With r2SCAN+rVV10, we obtain for a germanium-for-tin substitution (GeSn) (site 1 of 4) in Sn₅Mg₃O₈ in P4mm (sublattice concentration 1/10) a lattice constant a of 5.439 Å, a lattice constant c of 8.895 Å, a mean distance from the doped site to its 4 nearest neighbours of 2.089 Å and a change in volume per atom of -0.728 %.

Calculations on Zr2Ti2VC5 in R-3m with r²SCAN yield a lattice constant a of 3.156 Å and a lattice constant c of 38.39 Å.

With GGA-PBEsol, we obtain for Ni₂Co₃Fe in C2/m a lattice constant a of 10.74 Å, a lattice constant b of 2.455 Å, a lattice constant c of 4.931 Å, a density of 9.193 g/cm³, a mean distance to the nearest neighbour of 2.447 Å and a β of the conventional cell of 103.5 °.

With r²SCAN, we obtain for a tantalum-for-hafnium substitution (TaHf) in a sheet of HfSHBr (sublattice concentration 1/9) a lattice constant a of 3.509 Å, a height between the outermost atoms of 3.549 Å, a mean distance from the doped site to its 3 nearest neighbours of 1.987 Å and a change in area per atom of -0.748 %.

Calculations on TaNbW2Co12 in P3m1 with r²SCAN yield a lattice constant a of 5.084 Å and a lattice constant c of 8.164 Å.

Calculations on Nb₂Ti₄CN₅ in C2/m with r²SCAN yield a lattice constant a of 10.13 Å, a lattice constant b of 3.041 Å, a lattice constant c of 8.626 Å, a density of 6.345 g/cm³, a mean distance to the nearest neighbour of 2.124 Å and a β of the conventional cell of 115.2 °.

With r²SCAN, we obtain for a lead-for-aluminum substitution (PbAl) in AlIn₂BP₄ in Amm2 (sublattice concentration 1/4) a lattice constant a of 3.862 Å, a lattice constant b of 7.818 Å, a lattice constant c of 11.13 Å, a mean distance from the doped site to its 4 nearest neighbours of 2.624 Å and a change in volume per atom of 2.458 %.

With r²SCAN, we obtain for an indium-for-zinc substitution (InZn) in ZnCoSr₃O₆ in R3̄c (sublattice concentration 1/4) a lattice constant a of 9.522 Å, a lattice constant c of 10.88 Å, a mean distance from the doped site to its 6 nearest neighbours of 2.187 Å and a change in volume per atom of 1.087 %.

Calculations on GaCo₃Sc₂ in R3̄m with r²SCAN yield a lattice constant a of 5.002 Å and a lattice constant c of 11.51 Å.

With GGA-PBEsol, we obtain for SnFeAg₂S₄ in Fmm2 a lattice constant a of 7.752 Å, a lattice constant b of 7.768 Å and a lattice constant c of 11.59 Å.

With r²SCAN, we obtain for As substituting for Al in Ti3AlC2 in P63/mmc (1 in 8) a lattice constant a of 3.074 Å, a lattice constant c of 18.46 Å, a mean distance from the doped site to its 12 nearest neighbours of 2.954 Å and a change in volume per atom of -0.618 %.

Calculations on SnPb₂CaTe₄ in P4/mmm with HSE yield a lattice constant a of 4.560 Å, a lattice constant c of 12.92 Å, a density of 6.697 g/cm³, a mean distance to the nearest neighbour of 3.220 Å and a mean distance from Ca to its 6 nearest neighbours of 3.230 Å.

With r²SCAN, we obtain for a nickel-for-chromium substitution (NiCr) in AuPd₂Cr in P4/mmm (sublattice concentration 1/8) a lattice constant a of 3.991 Å, a lattice constant c of 3.859 Å, a mean distance from the doped site to its 12 nearest neighbours of 2.773 Å and a change in volume per atom of -0.442 %.

With r²SCAN, we obtain for an arsenic-for-aluminum substitution (AsAl) (site 3 of 3) in Al₆Fe in Cmcm (sublattice concentration 1/24) a lattice constant a of 7.407 Å, a lattice constant b of 6.376 Å, a lattice constant c of 8.747 Å, a mean distance from the doped site to its 11 nearest neighbours of 2.817 Å and a change in volume per atom of 0.597 %.

With GGA-PBEsol, we obtain for Pt₃La₃Ge in P1̄ a lattice constant a of 4.241 Å, a lattice constant b of 5.868 Å and a lattice constant c of 14.09 Å.

With r²SCAN, we obtain for a tin-for-aluminum substitution (SnAl) (site 2 of 5) in Al₉NbTi₂ in C2/m (sublattice concentration 1/27) a lattice constant a of 9.425 Å, a lattice constant b of 3.834 Å, a lattice constant c of 11.53 Å, a mean distance from the doped site to its 12 nearest neighbours of 2.882 Å and a change in volume per atom of 1.125 %.

With r²SCAN, we obtain for a palladium-for-gold substitution (PdAu) in InAu₂ in I4/mmm (sublattice concentration 1/18) a lattice constant a of 3.695 Å, a lattice constant c of 8.445 Å, a mean distance from the doped site to its 10 nearest neighbours of 2.905 Å and a change in volume per atom of -1.160 %.

Calculations on CrMn₂GeN in I4/mcm with GGA-PBEsol (remark: doubtful) yield a lattice constant a of 5.173 Å, a lattice constant c of 7.880 Å, a density of 7.828 g/cm³, a mean distance to the nearest neighbour of 2.006 Å and a shortest distance between two atoms of 1.891 Å.

Calculations on TiCr2Pt9 in P4/mmm with GGA-PBEsol yield a lattice constant a of 3.878 Å and a lattice constant c of 11.62 Å.

Calculations on Ru₃WGe₄ in R3 with r²SCAN yield a lattice constant a of 6.924 Å, a lattice constant c of 8.441 Å, a density of 11.05 g/cm³, a mean distance to the nearest neighbour of 2.451 Å and a mean distance from W to its 13 nearest neighbours of 2.796 Å.

With r²SCAN, we obtain for SrTiNiAs2 in I-4m2 a lattice constant a of 3.966 Å, a lattice constant c of 12.91 Å, a density of 5.626 g/cm³, a mean distance to the nearest neighbour of 2.632 Å and a shortest distance between two atoms of 2.462 Å.

With r²SCAN, we obtain for cotunnite HfO2 in Pnma a lattice constant a of 5.541 Å, a lattice constant b of 3.317 Å and a lattice constant c of 6.468 Å.

Calculations on In₃AgTi₄ in I4/mmm with r²SCAN yield a lattice constant a of 4.161 Å and a lattice constant c of 17.00 Å.

Calculations on a ruthenium-for-rhodium substitution (RuRh) (site 1 of 2) in Al₆CuNi₂Rh₃ in C2/m (sublattice concentration 1/9) with r²SCAN yield a lattice constant a of 8.345 Å, a lattice constant b of 5.868 Å, a lattice constant c of 6.617 Å, a mean distance from the doped site to its 8 nearest neighbours of 2.542 Å and a change in volume per atom of -0.073 %.

With r²SCAN, we obtain for ordered Zr₀.₅Ti₀.₅O₂ in I4₁md a lattice constant a of 6.696 Å and a lattice constant c of 6.219 Å.

Calculations on OsAcRb₂O₆ in Fm3̄m with r²SCAN yield a lattice constant a of 8.708 Å, a density of 6.883 g/cm³, a mean distance to the nearest neighbour of 2.183 Å and a shortest distance between two atoms of 1.881 Å.

With r²SCAN, we obtain for a lead-for-tin substitution (PbSn) in stannite-type SnHgCu₂Te₄ (sublattice concentration 1/4) a lattice constant a of 6.274 Å, a lattice constant c of 12.40 Å, a mean distance from the doped site to its 4 nearest neighbours of 2.913 Å and a change in volume per atom of 0.703 %.

Calculations on Sn substituting for Sb (site 1 of 2) in Ga4PAs2Sb in P3m1 (1 in 6) with r²SCAN yield a lattice constant a of 4.026 Å, a lattice constant c of 26.80 Å, a mean distance from the doped site to its 4 nearest neighbours of 2.561 Å and a change in volume per atom of -0.226 %.

With r²SCAN, we obtain for a carbon-for-sulfur substitution (CS) (4-fold site) in Nb₃S₄ in P6₃/m (with 6.25% carbon) a lattice constant a of 9.711 Å, a lattice constant c of 3.373 Å, a mean distance from the doped site to its 4 nearest neighbours of 2.267 Å and a change in volume per atom of -0.018 %.

With r²SCAN, we obtain for a lead-for-zinc substitution (PbZn) in stannite ZnCu₂GeSe₄ (sublattice concentration 1/4) a lattice constant a of 5.702 Å, a lattice constant c of 11.12 Å, a mean distance from the doped site to its 4 nearest neighbours of 2.859 Å and a change in volume per atom of 3.760 %.

With r²SCAN, we obtain for Rh substituting for Nb (12-fold site) in Nb5Se4 in I4/m (1 in 15) a lattice constant a of 9.970 Å, a lattice constant c of 3.400 Å, a mean distance from the doped site to its 12 nearest neighbours of 2.879 Å and a change in volume per atom of -0.891 %.

Calculations on AlIrTiMg in F4̄3m with r²SCAN yield a lattice constant a of 6.215 Å, a density of 8.061 g/cm³, a mean distance to the nearest neighbour of 2.691 Å and a shortest distance between two atoms of 2.691 Å.